First-principles data

reaction Ni(dmap)2* → Ni(dmap)* + dmap* on Ni/Si-terminated NiSi(111) precovered with 13.0 Si per nm², 1.54 nm² cell, dmap: 1-dimethylamino-2-propoxide by rev-vdW-DF2 (remark: the search may have missed a lower arrangement of the layer) -> transition-state Ni–N bond length for the bond being broken 2.04 angstrom, modulus of the imaginary harmonic frequency of the transition structure on a rigid slab 53 1/cm, Q_ads^TS (Bader, net) -0.30 e, zero-point energy contribution to the forward activation barrier -0.06 eV
NiN* dissociation to Ni* and N* on the Al-terminated Ni2Al3(10-11) surface by rev-vdW-DF2 (remark: the saddle has no imaginary mode on a rigid slab; the saddle is mainly another motion than the bond's breaking) -> transition-state Ni–N bond length for the bond being broken 1.86 angstrom, Q_ads^TS (Bader, net) -2.55 e, zero-point energy contribution to the forward activation barrier -0.01 eV
the reaction Ni(iPr-amd)2* → Ni(iPr-amd)* + iPr-amd* on Al/Ni-terminated NiAl(110), iPr-amd: N,N'-diisopropylacetamidinate by rev-vdW-DF2 -> transition-state Ni–N bond length for the bond being broken 2.82 angstrom, modulus of the imaginary harmonic frequency of the transition structure on a rigid slab 56 1/cm, Q_ads^TS (Bader, net) -1.46 e, zero-point energy contribution to the forward activation barrier -0.03 eV
reaction NiCp(NO)* → Ni(Cp)* + NO* on Si-terminated NiSi2(111) precovered with 15.6 Ni per nm², slab area 1.15 × 10⁻¹⁴ cm² per cell by rev-vdW-DF2 -> transition-state Ni–N bond length for the bond being broken 2.57 angstrom, modulus of the imaginary harmonic frequency of the transition structure on a rigid slab 54 1/cm, Q_ads^TS (Bader, net) -0.47 e, zero-point energy contribution to the forward activation barrier 0.04 eV